- NHNH adsorbate on Ir(100): optB88-vdW//rev-vdW-DF2 (remark: the same calculation in rev-vdW-DF2 missed its lab check) energy of adsorption (negative = exothermic) -3.16 eV, formation energy w.r.t. NH3(g) + H2(g) 0.02 eV
- pseudomorphic Al0.25Ga0.75N on GaN(0001), N atom (bonded to 4 Ga at 1.88 to 1.99 Å; 2.7 Å from the defect's centre; 4.3 Å into the GaN from the interface at the Ga face (0001) of GaN) at interstitial H (charge +1; 2.4 Å into the GaN from the interface at the Ga face (0001) of GaN) in a stack: HSE06 ΔSCF (remark: atoms' shifts narrowly missed their lab check; one small model of the interface; the alloy is an ordered stand-in) E_B(N 1s, with defect) − E_B(N 1s, same atom without defect) 0.58 eV